Simulation summary

Formula	Symmetry	Case	Functional	Remark	Result
rutile SnO2	#136	Al–Al defect pair (Al_Sn–Al_Sn), charge -1, spin 1/2, about Cs symmetry, nucleus: Al with 6 O at 1.89 to 2.11 Å, part of the defect, 2.11 Å from the atom with the most spin	r2SCAN on HSE06 geometries	the isotropic part lacks core polarization	²⁷Al isotropic hyperfine coupling constant -13.8 MHz; ²⁷Al dipolar hyperfine coupling b (A∥ = a_iso + 2b) 0.66 MHz
O vacancy near the interface of a HfO2 and SiO2 bilayer on Si(110), HfO2 outermost	-	0.3 Å into the amorphous SiO2 from interface 2, the first interface of SiO2 with HfO2, at a site bonded to 1 Hf + 1 Si, Fermi level at the VBM of Si, against O2 molecules	DFT-HSE06	one site in one model; not checked against measurements	defect formation energy in charge state 0 5.39 eV
SiBr2I* → SiBr2* + I* on Si-terminated HfSi(210) (b < c < a)	-	-	rev-vdW-DF2	this method missed its lab check	activation barrier relative to the adsorbed reactant 0.05 eV
amorphous In-Ga-Zn-O (In:Ga:Zn = 1:2:1)	-	Zn atom (bonded to 4 O; 2.58 Å from the defect) at an O vacancy with two H 2.2 and 4.7 Å away (charge +2; as one H on metal and a hydroxyl; the missing O was bonded to 2 In, 1 Ga and 1 Zn; the metals nearest to the vacant site are Zn at 2.0 Å, Ga at 2.1 Å, In at 2.5 Å, In at 2.9 Å and Ga at 3.2 Å)	LAK on r2SCAN geometries	such values missed their lab check; a learned potential made the glass	⁶⁷Zn quadrupolar coupling constant C_Q -22.3 MHz
a-InGaZnO4 at a low density of 4.75 g/cm³	-	Zn atom (neighbours O at 1.94, 1.99, 2.00 and 2.02 Å; nearest metal Zn at 2.83 Å; 3.67 Å from the defect) at an O vacancy (charge +1; the missing O was bonded to 2 In and 1 Zn; nearest metals In at 2.1 Å, Zn at 2.4 Å, Zn at 2.8 Å, Zn at 3.7 Å and Ga at 4.0 Å)	LAK on r2SCAN geometries	not checked against measurements; a learned potential made the glass; the isotropic part lacks core polarization; this form is never the stable one in HSE06	isotropic ⁶⁷Zn hyperfine coupling constant 10.7 MHz; ⁶⁷Zn HFC tensor principal value of least magnitude 10.0 MHz; ⁶⁷Zn hyperfine coupling Ayy (intermediate-magnitude principal value) 10.3 MHz; ⁶⁷Zn hyperfine tensor eigenvalue of greatest magnitude 11.9 MHz
gaseous GaCl2(OPh)	-	name: dichloro(phenoxo)gallium	G0W0@ωB97X-D3(BJ)//ωB97X-D3(BJ)	not checked against measurements	binding energy of occupied level 14 counted down from the HOMO, degenerate levels counted once 15.8 eV; binding energy of occupied level 15 counted down from the HOMO, degenerate levels counted once 16.7 eV; binding energy of occupied level 16 counted down from the HOMO, degenerate levels counted once 17.7 eV; binding energy of occupied level 17 counted down from the HOMO, degenerate levels counted once 19.6 eV; binding energy of occupied level 18 counted down from the HOMO, degenerate levels counted once 20.1 eV; binding energy of occupied level 19 counted down from the HOMO, degenerate levels counted once 23.3 eV
SiO2 (amorphous, surface OH: 4.1 nm⁻²)	-	band of the torsion of CH3 bonded to C (one mode per cell) at the reacting site after the step O-H* + SiMe3(NEt2) → O-SiMe2(NEt2)* + CH4, A_cell = 1.5 nm²	r2SCAN+rVV10	such values missed their lab check in r2SCAN+rVV10; one small patch, and a learned potential made the glass; the product may have lower forms; less sure, as it couples to atoms that were held	harmonic wavenumber 307 cm⁻¹; harmonic frequency with H replaced by D 240 cm⁻¹
NiAl	Pm-3m	F-O pair (F off-centre on a vacant Ni site and O off-centre on a vacant Ni site), CsCl type structure, 108-site supercell, 4.70 Å apart, on lattice sites 2.86 Å apart, sharing no host neighbours, F beside 2 Al, O beside 4 Al and 1 Ni	DFT-r2SCAN	-	change in total relaxation volume on association of the two defects 0.9 Å³; maximum displacement d_max of the host atoms 0.31 Å; net Bader charge of fluorine -1.01 e; closest F-Al contact 1.91 Å; off-center displacement of F 0.79 Å; net Bader charge of oxygen -1.71 e
beta-Ga2O3	-	In–vacancy defect pair (In_Ga–V_Ga), charge -1, spin 1, on the Ga site with 4 O at a mean 1.84 Å and the Ga site with 6 O at a mean 2.00 Å, about Cs symmetry, nucleus: O with 4 Ga at 1.87 to 2.10 Å, 9.73 Å from the atom with the most spin, mean of 2 alike	PBEsol on HSE06 geometries	-	¹⁷O isotropic hyperfine coupling constant -1.13 MHz; anisotropic part b of the ¹⁷O hyperfine interaction (A∥ = a_iso + 2b) -3.68 MHz; e²qQ/h for ¹⁷O -2.15 MHz; ∫(ρ↑ − ρ↓) dV over the atom's Voronoi cell 0.043 electrons
(-111) HfF4 surface	-	reaction Hf(acac)4* → Hf vacancy + Hf(acac)4(g) at a top Hf atom (originally bonded to 6 F), A = 1.78 nm² per surface cell	ωB97M-V//r2SCAN+rVV10	not checked against measurements; a state may be metastable; crowded by its periodic images	energy cost of releasing the etch product from the surface into the gas phase 3.52 eV
amorphous ternary oxide containing gallium and zinc in a mole ratio of 1 to 2	-	Zn atom (with a share of the trapped electrons; neighbours O at 2.01, 2.14 and 2.19 Å; nearest metal Zn at 2.46 Å; 1.97 Å from the defect) at an O vacancy (charge 0; the missing O was bonded to 4 Zn; nearest metals Zn at 1.7 Å, Zn at 1.8 Å, Zn at 2.0 Å, Zn at 3.1 Å and Zn at 3.3 Å)	LAK ΔSCF on r2SCAN geometries	not checked against measurements; a learned potential made the glass	Zn 2p XPS binding energy shift vs. the mean over Zn atoms in the defect-free film -0.07 eV
a-La2Si2O7	-	one Ne atom	PBE0-D3(BJ) on r2SCAN+rVV10 geometries	not checked against measurements; a learned potential made the glass; in some cells the energy may include a settling of the glass, or the top is approximate, as no saddle converged, or the gas only turns or shifts at the saddle, or counted from a lower form of the glass, or a structure isn't fully relaxed	median of ETS − E_min for diffusion over 5 cells (TS: highest point of the easiest path through the glass, min: lowest-energy site) 1.47 eV
gaseous Rh(CO)4	-	name: tetracarbonylrhodium	binary-encounter-Bethe (BEB) theory on G0W0 levels//ωB97X-D3(BJ)	not checked against measurements	total ionization cross section at an incident electron energy of 50 eV 16.0 Å²; total ionization cross section at an incident electron energy of 70 eV 17.6 Å²; total ionization cross section at an incident electron energy of 100 eV 17.9 Å²; total ionization cross section at an incident electron energy of 200 eV 15.2 Å²; total ionization cross section at an incident electron energy of 500 eV 9.42 Å²; total ionization cross section at an incident electron energy of 1000 eV 5.85 Å²
clean (110) surface of RuAl	-	surface Ru atom (bonded to 6 Al and 4 Ru, and to Ru of the adsorbate; level with the adsorbate-free surface's top heavy atom) beside intact adsorbed RuCp2, 1.00 nm⁻² coverage	r2SCAN+rVV10	partly dissociated, with a bond stretched by over 18%; at best metastable, as a reacted form is lower	shortest Ru–Al bond length 2.55 Å; distance from Ru to its farthest bonded Al neighbor 2.66 Å; minimum Ru–Ru bond length 2.85 Å; longest Ru–Ru bond length 3.11 Å; bond length from surface Ru to adsorbate Ru 2.44 Å
monoclinic HfO2	-	S–W defect pair (S_O–W_Hf), charge 0, spin 1, on the O site with 3 Hf at a mean 2.08 Å, about C1 symmetry, nucleus: Hf with 6 O at 2.03 to 2.25 Å and 1 S at 2.53 Å, 3.49 Å from the atom with the most spin	DD-PBE0 on HSE06 geometries	hardly checked against measurements for such a metal; the isotropic part lacks core polarization	isotropic component of the ¹⁷⁷Hf hyperfine tensor 15.7 MHz; ¹⁷⁷Hf dipolar HFC A_dip (A∥ = A_iso + 2A_dip) 0.67 MHz
aqueous-phase [Ce(NO3)(H2O)7]2+	-	capped square antiprismatic, doublet, ligand bound by 2 O; ligand, in any protonation state: nitrate	ωB97M-V/SMD//B3LYP-D4 with no outer waters	-	E_HOMO -9.298 eV; LUMO level (possibly a diffuse orbital) 0.230 eV; Gibbs energy of solvation in a continuum solvent -1055.0 kJ mol⁻¹; electric dipole moment with respect to the center of mass 25.07 D
Zn2SnO4	P4122	Cu on Sn's site	DFT-HSE06	this charge state isn't settled	nearest-neighbour Cu–O distance, charge state +1 1.98 Å; magnitude of the Cu displacement from its lattice site for defect charge +1 0.11 Å; nearest-neighbour Cu–O distance, charge state 0 1.91 Å; magnitude of the Cu displacement from its lattice site for defect charge 0 0.07 Å; nearest-neighbour Cu–O distance, charge state -1 1.97 Å; magnitude of the Cu displacement from its lattice site for defect charge -1 0.02 Å
amorphous In-Ga-Zn-O (In:Ga:Zn = 2:3:1)	-	O atom (bonded to 1 In and 2 Ga; 3.57 Å from the defect) at interstitial H (charge +1; as a hydroxyl; nearest metals Ga at 2.5 Å, In at 2.6 Å, In at 2.8 Å, In at 2.8 Å and In at 3.1 Å)	DFT-r2SCAN	not checked against measurements; a learned potential made the glass; without the cell's charged background, about 0.2 eV higher per unit of positive charge; with the core hole its sign may differ	initial-state O 1s core-level shift (CLS) from the mean O binding energy in the defect-free film -0.04 eV; initial-state ΔBE(O 1s) vs. the same atom without the defect 0.09 eV
amorphous ternary oxide containing indium and gallium in a mole ratio of 1 to 2	-	O atom (bonded to 2 In and 1 Ga; 2.13 Å from the defect) at an O vacancy with one H 4.3 Å away (charge +1; as H on metal; the missing O was bonded to 1 In and 2 Ga; the metals nearest to the vacant site are Ga at 1.9 Å, In at 2.0 Å, Ga at 2.3 Å, In at 2.9 Å and Ga at 3.5 Å)	DFT-r2SCAN	not checked against measurements; a learned potential made the glass; without the cell's charged background, about 0.2 eV higher per unit of positive charge; with the core hole its sign may differ	initial-state O 1s core-level shift (CLS) from the mean O binding energy in the defect-free film 0.42 eV; initial-state ΔBE(O 1s) vs. the same atom without the defect 0.19 eV
tin-doped ZrO2 in the polar Pca2_1 phase, Sn on 6.25% of cation sites	-	epitaxially strained to the (111) plane of the polar phase at 0% biaxial strain, in its own lowest-energy orientation, single Zr30Sn2O64 SQS	r2SCAN+rVV10	not checked against measurements	shortest cell edge in the pseudocubic setting 5.053 Å; intermediate pseudocubic lattice parameter 5.080 Å; maximum pseudocubic lattice parameter 5.279 Å
Mo	#229	Ag randomly substituted for Mo, N_defects/N_sites = 6.0/100	DFT-PBEsol	-	d_min(Ag–Ag) 2.69 Å; smallest separation between any silver atom and its nearest molybdenum neighbour 2.72 Å; d_min(Mo–Mo) 2.54 Å
perovskite compound KTaO3	-	(110) film at 0% biaxial strain, space group Pm-3m	r2SCAN+rVV10	not checked against measurements	total-energy difference (strained minus stress-free cell) -0.1 meV per formula unit; ⟨σ∥⟩ (tension positive) 0.0 GPa
bixbyite Y2O3	-	F–F defect pair (F_O–F_O), charge -1, spin 1/2, about C1 symmetry, nucleus: O with 4 Y at 2.22 to 2.28 Å, 3.97 Å from the atom with the most spin	DD-PBE0 on HSE06 geometries	the sign means little, as η is near 1	e²qQ/h for ¹⁷O -0.82 MHz
t-phase HfO2 (space group P42/nmc) with 3.12 cation% Mg and 6.25 cation% Nb	-	cell and ions relaxed to zero stress, single Hf29Nb2MgO64 SQS cell	DFT-PBEsol	not checked against measurements; the cell is held, and may deform if free	direction-averaged optical permittivity 5.22